DFT results

[r2SCAN+D3(BJ)] nickel gallium sulfide (space group C2/m): net spin moment = 0.00 μ_B/atom
[mBEEF] molybdenum(IV) sulfide (space group Pa3̄), P = 2 GPa: net spin moment = 0.67 μ_B/atom